Simulation summary

When SrCaGe2TeS3 in Pm is calculated with DFT-r2SCAN, the mean electron mass is 0.62 electron masses.
When La2InGaO6 in R-3 is calculated with WC, the mean electron mass is 0.50 electron masses.
When Na2MgCdAs2 in P-4m2 is calculated with mBJ, the mean electron mass is 0.15 electron masses.
We ran rVV10 on SnB2O3Cl2 in P31m and found that its mean electron mass is 0.76 electron masses.